Calculated properties

[DFT-HSE06] rhombohedral AlGaNAs (R3m, No. 160): E_f = -0.33 eV per atom
[DFT (LDA)] rhombohedral barium hafnium sulfide (BaHfS3) (R-3c, No. 167) (remark: doubtful: it includes the strain energy of another functional's geometry): E_f = -2.01 eV per atom
[DFT-r2SCAN] monoclinic SnZn2Mg2GeO8 (C2/m, No. 12): E_f = -2.13 eV per atom
[r2SCAN+SOC] orthorhombic HgCaBaSb2 (Cmc21, No. 36): E_f = -1.02 eV per atom
[PET-OMat-S (machine-learned potential)] trigonal Al2MoTi3C2 (P3m1, No. 156): E_f = -0.65 eV per atom
[optB86b-vdW] orthorhombic ZnCd3Se4 (Amm2, No. 38) (remark: doubtful: it includes the strain energy of another functional's geometry): E_f = -0.57 eV per atom
[DFT-r2SCAN] tetragonal AlPd2Pt (I4/mcm, No. 140): E_f = -0.68 eV per atom
[DFT-r2SCAN] monoclinic Ti3Se2S4 (C2/m, No. 12) (remark: doubtful: it includes the strain energy of another functional's geometry): E_f = -1.45 eV per atom
[DFT-r2SCAN] trigonal CdAgLaAs2 (P3m1, No. 156): E_f = -0.84 eV per atom
[DFT-r2SCAN] Pd3O4 (Cmmm) (remark: doubtful: two programs disagree under PBEsol): E_f = -0.28 eV per atom
[MS-B86bl] orthorhombic ZrSi2C3 (Pmm2, No. 25): E_f = -0.03 eV per atom
[DFT-r2SCAN] tetragonal RuSrBa2O6 (I4/m, No. 87) (remark: not the ground state): E_f = -2.35 eV per atom
[PET-MAD-S 1.6 (machine-learned potential)] rhombohedral Ag3Rb2FrSb2 (R-3m, No. 166): E_f = -0.41 eV per atom
[DFT-r2SCAN] tetragonal CdPd2Ti (P4/mmm, No. 123): E_f = -0.54 eV per atom
[DFT-PBEsol] tetragonal Al3Cu2Rh (P4/mmm, No. 123): E_f = -0.50 eV per atom
[DFT-PBEsol] VTiCN (I41md): E_f = -1.15 eV per atom
[DFT (LDA)] triclinic Hf3Se3S2Te (P1, No. 1) (remark: doubtful: it includes the strain energy of another functional's geometry): E_f = -1.35 eV per atom
[DFT-HSE06] cubic Cs3SO4H (P-43m, No. 215): E_f = -1.51 eV per atom
[r2SCAN-L] tetragonal SnZr2Ag (I4/mmm, No. 139): E_f = -0.28 eV per atom
[BLYP] monoclinic CaC2N2S2 (C2/c, No. 15) (remark: doubtful: it includes the strain energy of another functional's geometry): E_f = -0.60 eV per atom
[SevenNet-0 (machine-learned potential)] tetragonal Al2Co3Si (P4/mmm, No. 123): E_f = -0.63 eV per atom
[DFT-PBEsol] orthorhombic HfGe (Cmcm, No. 63): E_f = -0.71 eV per atom
[PBEsol+D3(BJ)] Li2TlBiI4Br2 (P1): E_f = -1.28 eV per atom
[DFT-PBEsol] SrNbSbO6 (Cm): E_f = -2.35 eV per atom
[DFT-r2SCAN] cubic CaSrBa2 (F-43m, No. 216): E_f = 0.01 eV per atom
[MACE-MPA-0 (machine-learned potential)] tetragonal CoZrGe2 (P4/nmm, No. 129): E_f = -0.54 eV per atom
[DFT-PBEsol] Hf4AlP (I422): E_f = -0.72 eV per atom
[WC] hexagonal In3Ru2Ta3 (P-62m, No. 189): E_f = -0.06 eV per atom
[optB88-vdW] trigonal Mo2ZrTe6 (P-31m, No. 162): E_f = -0.32 eV per atom
[MS1] monoclinic SnCa2GeS4 (P2/m, No. 10): E_f = -1.20 eV per atom
[DFT-r2SCAN] orthorhombic Mo2TaN (Cmmm, No. 65): E_f = -0.30 eV per atom
[r2SCAN+D3(BJ)] monoclinic BiInSr2O6 (C2/m, No. 12) (remark: doubtful: it includes the strain energy of another functional's geometry): E_f = -2.20 eV per atom